Crystal; Space group; Theory; Remark; Softest optical mode frequency at q = 0 (negative if unstable) [1/cm]
trigonal Pb₄Hg₂Se₅Te; P3̄m1; PBEsol; -; 11.15
orthorhombic Mn₆WFe; Amm2; PET-OMat-S (machine-learned potential); -; 97.65
tetragonal MgHgSn₂P₄; I4̄; PBEsol; -; 49.60
tetragonal Hf₄Ru₅In; P4/mmm; HSE06; -; 53.72
hexagonal Cs₂AgAuSe₂; P6̄m2; vdW-DF3-opt1; -; 37.94
trigonal CsLuZnF₆; P312; PBEsol; -; 55.14
hexagonal Ti₆RuTeSe; P6̄; PET-OMat-S (machine-learned potential); -; 90.53
orthorhombic Ta₃Pd; Cmmm; EAM (force field); doubtful: it relaxed to a cell whose proportions differ from the given one's by over 8%; 41.37
tetragonal Ba₂CoCuN; P4/mmm; HSE06; -; 48.41
rhombohedral B₇N₃As₂Sb₂; R3m; PET-MAD-S 1.6 (machine-learned potential); -; -41.64
Fe3In; Pm-3n; PET-OMat-S (machine-learned potential); -; 25.38
tetragonal AuCu₂Ag; P4/mmm; r2SCAN; -; 97.14
trigonal CoCu₂In₃; P3̄m1; r2SCAN; -; 71.34
hexagonal YScCS; P6₃mc; PBEsol; -; 83.12
monoclinic Hf₃VMoC₅; Cm; PET-OMat-S (machine-learned potential); -; 120.6
Cu2HgGeS2Se2; Fmm2; SevenNet-0 (machine-learned potential); -; 33.85